| crystal | symmetry | case | functional | remark | result |
|---|---|---|---|---|---|
| cubic Ge | Fd$\bar{3}$m, no. 227 | Hf_Ge at a Lomer edge dislocation, Burgers vector 1/2⟨110⟩, line along ⟨110⟩, glide plane (001), core structure: 5/7 ring, one defect per 16.1 Å of line | r2SCAN meta-GGA | the crystal between the cell's cores is strongly sheared | nearest-neighbor distance of Hf at the dislocation core, charge state 0 2.61 Å; Löwdin charge on Hf at the dislocation core in charge state 0 0.73 e; distance from the dislocation core center to the most stable site, q = 0 4.7 Å; Voronoi excess volume, before segregation, of its most favourable core site at charge 0 2.5 % |
| cubic Ta | Im$\bar{3}$m, no. 229 | Ta-site Hf at an edge dislocation with b ∥ ⟨100⟩, ⟨100⟩(011) slip system, dislocation line along ⟨011⟩, one defect every 9.3 Å along the dislocation | DFT (PBEsol) | - | nearest-neighbor distance of Hf at the dislocation core 2.71 Å; Loewdin partial charge of the hafnium atom at the dislocation core 0.12 e; separation between the most favourable binding site and the centre of the dislocation core 1.5 Å; percentage excess in Voronoi volume at its preferred site in the pristine core 23.6 % |